Calculated properties

Calculations on tetragonal ordered TiIn0.5Al0.5 [P4/mmm, no. 123] with rVV10 yield a mean atomic volume of 17.8 Å3/atom.
Calculations on tetragonal Ge2Si [I-4m2, no. 119] (sheared by +4.5% between the [001] and [110] axes) with DFT-r2SCAN yield a mean NN distance of 2.393 Å, a shortest Si–neighbor distance in the first coordination shell of 2.386 Å and a d_max from Si to its first coordination shell of 2.428 Å.
With DFT (LDA), we obtain for CrFeSe2 [P-4m2] (remark: not the ground state) a total magnetic moment per atom of 0.64 μB per atom.
With r²SCAN+D3(BJ)-ATM, we obtain for BeO [P42/mnm] (remark: without LO-TO splitting) a highest Γ-point phonon frequency of 1001 cm^-1. In the lab, BeO (bromellite, P63mc) shows a highest zone-centre phonon of 1097 cm⁻¹ (Raman).
Calculations on rhombohedral NaLuP2O6 [R3, no. 146] with DFT-r2SCAN yield a static relative permittivity of 8.7.
Calculations on Ti2CN [P3m1] with DFT-HSE06 yield a density of electronic states g(E) within roughly 0.4 eV on either side of the Fermi level of 0.232 states/eV per atom.
With DFT-r2SCAN, we obtain for Ag2CdVTe4 [I-42m] (-1.5% uniaxial strain along [001]) a total magnetic moment per atom of 0.13 μB per atom.
With r²SCAN+D3(BJ)-ATM, we obtain for tetragonal LuCuOTe [P4/nmm, no. 129] a calculated band gap of 1.63 eV.
Calculations on monoclinic Na4H2O2BrCl [Pm, no. 6] with DFT-PBEsol yield an isotropic shear modulus μ (Hill approximation) of 10.48 GPa, a polycrystalline Young's modulus (Hill) of 27.80 GPa, a highest zone-center phonon frequency of the computed cell of 3623 cm^-1, a mixing energy relative to Na2HOCl and Na2HOBr in the P21/m structure of 2.735 meV/atom, a Poisson's ratio (Voigt–Reuss–Hill average) of 0.326 and a longitudinal wave speed cL in a polycrystal of 4.003 km s⁻¹.
With DFT-r2SCAN, we obtain for cubic TiAg2In [F-43m, no. 216] (using the ZrAg2In cell parameters) a dimensionless electron–phonon coupling λel-ph of 0.607 and an electron MFP at room temperature of 3.255 nm.
Calculations on VMnAl2 [F-43m] with DFT-r2SCAN yield a calculated minimum vertical band gap of 0.549 eV.
Calculations on tetragonal CsPbBr3 [I4/mcm, no. 140] with PBEsol+D3 yield a calculated minimum vertical band gap of 1.733 eV.